revPBE predicts that the (110) surface plane of SrPdCdGa₂ (P4/nmm, #129) (4.4 Å thick film) has a vacuum work function of 2.48 eV.

PBE gives PdFe (R3̄m, #166) a V/N of 14.0 Å3/atom.

PBEsol predicts that NaLiAg2Cl4 (Pmm2) has a reciprocal of the direction-averaged inverse hole effective mass of 1.212 m_e, a shear modulus (VRH average) of 12.26 GPa, a Hill-averaged Young's modulus of 33.34 GPa, a maximum zone-centre phonon frequency ω_max of the modelled cell of 231.1 cm-1, a mixing enthalpy with respect to Pmmn NaAgCl₂ and Pmmn LiAgCl₂ of 9.697 meV atom⁻¹ and a Poisson's ratio from the Hill-averaged bulk and shear moduli of 0.360.

r2SCAN gives the (110) surface of ScTaGe4 (F222) (8.8 Å film) (remark: doubtful: it includes the strain energy of another functional's geometry) a γ_surf of 1.37 J/m2.

PET-OMat-S (machine-learned potential) predicts that WMoGe2Si2 (C2/m) has a lowest q = 0 optical phonon frequency ν_opt (minus sign if imaginary) of 135.6 cm-1.

r2SCAN+rVV10 predicts that a sheet of 1T-HfSe2 (P-3m1) (1 layer) has a conduction band minimum below the vacuum level of 4.98 eV.

PBEsol gives the (110) surface plane of Rb₂KScH₆ (Fm3̄m, #225) (9.7 Å thick film) a conduction band minimum below the vacuum level of 2.13 eV.

LDA predicts that the (11-20) surface of InGaS3 (R3c) (12.7 Å film) (remark: doubtful: it includes the strain energy of another functional's geometry) has a γ_surf of 0.39 J/m2.

r2SCAN predicts that the neutral germanium vacancy (V_Ge) (4-fold site) in Ge₃Si₃N₈ (Imm2, #44) (28-atom cell, chemical potentials of the pure elements) (remark: doubtful: the cell, or its vacuum, may be too small for this result) has a defect formation energy of 8.17 eV.

PBE gives a neutral interstitial copper atom (Cuᵢ) in altaite (PbTe) (simulation box of 32 atoms) a maximum atomic displacement in the host lattice of 0.247 Å.

LDA predicts that the (100) surface of CoNiSi2 (Pmn21) (4.7 Å film) has a vacuum work function of 4.86 eV.

rev-vdW-DF2 gives the (110) surface of chalcopyrite AgGaS2 (I-42d) (8.2 Å film) (remark: doubtful: it includes the strain energy of another functional's geometry) a γ_surf of 0.51 J/m2.

PBEsol gives a substitutional palladium impurity at the ruthenium site (Pd_Ru) (next to 8 Ru and 4 Ta) in TaNbRu₆ (P4/mmm, #123) (1 of 24 replaced) a N(E) within ~0.4 eV of E_F of 1.065 states/eV per atom.

PET-MAD-S 1.6+D3(BJ) (machine-learned potential) predicts that TiSn4S10 (C2/m) has a shear modulus (VRH average) of 22.39 GPa, a Hill-averaged Young's modulus of 56.21 GPa and a Poisson's ratio from the Hill-averaged bulk and shear moduli of 0.255.

MACE-MPA-0 (machine-learned potential) predicts that a substitutional molybdenum impurity at the iron site (Mo_Fe) in BaFeCoAs₂ (I4̄m2, #119) (1 of 5 replaced) has a substitution energy of 0.35 eV.

PW91 predicts that the (001) surface plane of B1 CaS (11.3 Å thick film) has a conduction band minimum below the vacuum level of 2.40 eV.